Calculated properties

Compound & Symmetry & Theory & ΔEf [eV per atom] \\
\hline
trigonal Rb3Cu2HgCl9 & P-3m1 & r2SCAN+U+rVV10 & -1.35 \\
hexagonal Ca5(PO4)3 & P63/m & r2SCAN meta-GGA & -3.08 \\
trigonal PbCrOsO6 & P312 & r2SCAN meta-GGA & -1.51 \\
tetragonal TiVCu4In2 & P4/mmm & r2SCAN meta-GGA & -0.05 \\